Task: estimate the DFT (PBEsol) result for τ-Ti₃Co₂₀B₆.
Answer: net moment 0.5 μB per atom
In the lab, Ti3Co20B6 (phase not stated) shows a saturation moment per atom of 0.469 μB (4.2 K, at 1.8 T).